Simulation summary

1. CaRuGe (P4/nmm, tetragonal): r2SCAN net magnetic moment 0.00 μB/atom
2. TiCoGe (P4/nmm): r2SCAN net magnetic moment 0.26 μB/atom
3. ilmenite-type ZnTiO3: PBE0 net magnetic moment 0.00 μB/atom
4. ScOI (Pmmn, orthorhombic): HSE06 net magnetic moment 0.00 μB/atom
5. YBi2Mn3O11 (Pn-3, cubic): HSE06 (remark: the magnetic order is undecided) net magnetic moment 0.47 μB/atom
6. calcite-type AlBO3: HSEsol net magnetic moment 0.00 μB/atom
7. Ag2GeS3 (Cc): HSEsol net magnetic moment 0.00 μB/atom
8. Fe (Fmmm, orthorhombic): r2SCAN net magnetic moment 2.68 μB/atom; vs measured: Fe (phase not stated): saturation moment per atom = 2.22 μB (bulk crystalline)